DFT results

When a dilute Be impurity in beta-V2N in #162 is calculated with DFT (r2SCAN), the ΔH_sol(Be) is 1.31 eV, the enthalpy of solution of Be at saturation is 1.84 eV and the volume change per Be solute atom is -3.0 Å3.
We ran DFT (r2SCAN) on a dilute Be impurity in Ru3Si in #123 and found that its ΔH_sol(Be) is -0.95 eV, its enthalpy of solution of Be at saturation is 0.29 eV and its volume change per Be solute atom is -3.5 Å3.
We ran DFT (r2SCAN) on a dilute Be impurity in Ti3C in #71 and found that its ΔH_sol(Be) is 1.36 eV, its enthalpy of solution of Be at saturation is 1.73 eV and its volume change per Be solute atom is -7.7 Å3.
When a dilute Be solute in ScZr5N6 in C2/m is calculated with DFT (r2SCAN), the ΔH_sol(Be) is 0.11 eV, the enthalpy of solution of Be at saturation is 1.45 eV and the volume change per Be solute atom is -4.2 Å3.